First-principles data

## HfBaF₆ (Cmme), Va(F) (q = 0), 8m, x = 0, y = 0.07, z = 0.16, fluorine-rich environment
r²SCAN results
unrelaxed formation energy: 6.51 eV
change of net moment: 1 μB